With RPBE//r²SCAN+rVV10, we obtain for the etch step (*O)2SiF2 + NH3(g) → (*O)SiF2(NH2) + *OH (NH3 breaking the Si-O back bond; once the site has reacted with 1 HF) on α-cristobalite SiO2(101) with 4.9 single silanols per nm² (1.63 nm² cell) (remark: r2SCAN+rVV10 missed its lab check on barriers) an activation barrier (from the adsorbed state) of 1.66 eV, a transition-state energy (relative to the separated reactants) of 1.26 eV and a reverse barrier of 0.49 eV. With PBEsol ΔSCF on r²SCAN+rVV10 geometries, we obtain for an N atom (in C2H6N; bonded to 2 C, and to Ti of the surface) of the adsorbed product of the step SiMe3(NMe2) → SiMe3* + NMe2* on bare TiN(100) (coverage 0.86 per nm²) (remark: not checked against measurements; the product may have lower forms; the hole is probably overscreened in this small cell) a core-level N 1s binding-energy shift (relative to N bonded to 2 C and Si in gaseous SiMe3(NMe2), after adding the adsorbate-free surface's work function) of -2.93 eV.